DFT results

When substitutional Nb on the Y site in C-type O3Y2 (on the 8a site with 6 O neighbours at a mean 2.28 Å) is calculated with r²SCAN, the r_min(Nb–O), charge state q = 0 is 2.18 Å, the off-centre displacement of the Nb atom at charge 0 is 0.01 Å, the r_min(Nb–O), charge state q = -1 is 2.30 Å and the off-centre displacement of the Nb atom at charge -1 is 0.10 Å.

When substitutional Nb on the Zn site in wurtzite OZn (P63mc) is calculated with DD-RSH-CAM (remark: this charge state isn't settled), the r_min(Nb–O), charge state q = +3 is 1.84 Å, the off-centre displacement of the Nb atom at charge +3 is 0.03 Å, the r_min(Nb–O), charge state q = +2 is 1.90 Å and the off-centre displacement of the Nb atom at charge +2 is 0.15 Å.